Calculated properties

Formula & Symmetry & Case & Functional & Remark & Result & measured \\
\hline
RaCr2Bi2 & I4/mmm & +2% biaxial strain in the (110) plane, other dimensions held & PBEsol & - & DOS within ~0.2 eV of E$_{F}$ 0.629 states/eV per atom; maximum spin magnetic moment on a single atom 3.510 μB; total energy per atom referenced to zero strain 5.930 meV per atom; avg. in-plane stress (+ = tension) 1.712 GPa & - \\
TiCrIrZn & F-43m & -3% [001] uniaxial strain, lateral dimensions fixed & optB88-vdW & - & DOS within ~0.2 eV of E$_{F}$ 0.266 states/eV per atom; ⟨v$_{F}$⟩ 2.279 10⁵ m/s; near-E$_{F}$ spin polarization -67.73 %; maximum spin magnetic moment on a single atom 2.717 μB & - \\
LiZrPt$_{2}$ & P4/mmm & - & LDA & - & DOS within ~0.2 eV of E$_{F}$ 0.351 states/eV per atom; ⟨v$_{F}$⟩ 5.950 10⁵ m/s & - \\
HfAgSi$_{2}$ & P4/nmm & - & HISS & doubtful: the k-mesh, or the interpolation on it, may be too coarse & DOS within ~0.2 eV of E$_{F}$ 0.360 states/eV per atom & - \\
Fe$_{2}$Co$_{2}$Ni$_{5}$ & C2/m & - & r²SCAN & - & DOS within ~0.2 eV of E$_{F}$ 0.823 states/eV per atom; near-E$_{F}$ spin polarization -67.17 %; maximum spin magnetic moment on a single atom 2.944 μB & - \\
InBi & Fm-3m & - & LDA & - & DOS within ~0.2 eV of E$_{F}$ 0.659 states/eV per atom; ⟨v$_{F}$⟩ 10.90 10⁵ m/s & - \\
CsVI6 & F-43m & - & TPSS & - & DOS within ~0.2 eV of E$_{F}$ 1.316 states/eV per atom; near-E$_{F}$ spin polarization 64.98 %; maximum spin magnetic moment on a single atom 1.011 μB & - \\
Zr$_{5}$C$_{4}$ & R-3m & - & r²SCAN & - & DOS within ~0.2 eV of E$_{F}$ 0.400 states/eV per atom & - \\
Ni3Cu7 & C2/m & +3% biaxial strain in the (010) plane, other dimensions held & r²SCAN & - & DOS within ~0.2 eV of E$_{F}$ 0.610 states/eV per atom; total energy per atom referenced to zero strain 21.37 meV per atom; avg. in-plane stress (+ = tension) 9.798 GPa & - \\
B20 MnSi & - & [001] axis strained uniaxially by +1.5% & LDA & - & DOS within ~0.2 eV of E$_{F}$ 0.890 states/eV per atom; near-E$_{F}$ spin polarization -16.52 %; maximum spin magnetic moment on a single atom 0.784 μB & unstrained MnSi (B20, P213): ordered moment = 0.4 μB (for Mn, approximate, low-temperature helical phase) \\
LaZn$_{2}$GeC & Cmcm & +1.6% biaxial (001) strain at constant perpendicular cell length & LDA & - & DOS within ~0.2 eV of E$_{F}$ 0.419 states/eV per atom & - \\
Zr2InN & P63/mmc & -1.6% biaxial strain in the (0001) plane & PBEsol & - & DOS within ~0.2 eV of E$_{F}$ 0.381 states/eV per atom; total energy per atom referenced to zero strain 6.975 meV per atom; avg. in-plane stress (+ = tension) -4.379 GPa & - \\
In$_{5}$NAs$_{4}$ & I4/mmm & - & r2SCAN-L & - & DOS within ~0.2 eV of E$_{F}$ 0.478 states/eV per atom & - \\
HfZrZn2Ga4 & I4/mmm & +1% biaxial strain in the (110) plane & BLYP & - & DOS within ~0.2 eV of E$_{F}$ 0.284 states/eV per atom & - \\
W$_{2}$CoNi$_{2}$Si$_{4}$ & P3m1 & - & MGGAC & - & DOS within ~0.2 eV of E$_{F}$ 0.283 states/eV per atom & - \\
half-Heusler HoNiBi & - & - & PBEsol & - & DOS within ~0.2 eV of E$_{F}$ 2.681 states/eV per atom; ⟨v$_{F}$⟩ 0.664 10⁵ m/s; near-E$_{F}$ spin polarization -88.53 %; maximum spin magnetic moment on a single atom 3.658 μB & - \\